Calculated properties

Ge in place of one Ru atom in the top plane of the stepped Ru(10-15) surface by rev-vdW-DF2 (remark: this method missed its lab check on pure metals) -> reaction energy ΔE for host + Ge(s) → Ge-substituted host + Ru(s) -2.13 eV, E_seg (vs. equivalent site 3.9 Å deep, negative when this site is preferred) -2.37 eV
I substituting for one Al atom at a depth of 2.2 Å in Al/Ir-terminated IrAl(110) by rev-vdW-DF2 (remark: this method missed its lab check on pure metals; metastable, as the impurity lies over 1 eV lower away from the site) -> E_sub (I from HI(g) − ½H2(g), Al to Al(s)) 6.01 eV, E_seg (vs. equivalent site 4.4 Å deep, negative when this site is preferred) -1.10 eV
substitutional Ni at the Co site 0.2 Å below the Al/Co-terminated CoAl(110) surface by RPBE on rescaled rev-vdW-DF2 geometries (remark: the same calculation in rev-vdW-DF2 missed its lab check on pure metals) -> substitution energy (Ni taken from ferromagnetic solid Ni, Co returned to ferromagnetic solid Co) -0.51 eV, E_seg (vs. equivalent site 4.1 Å deep, negative when this site is preferred) -0.46 eV
O_Ti defect at a depth of 0.6 Å in Si/Ti-terminated C54-TiSi2(131), axes a < b < c, O relaxes off the site by rev-vdW-DF2 (remark: this method missed its lab check on pure metals; metastable, as the impurity lies lower away from the site) -> E_f(O_Ti) referenced to H2O(g) − H2(g) and solid Ti 1.27 eV, E_seg (vs. equivalent site 4.6 Å deep, negative when this site is preferred) -2.01 eV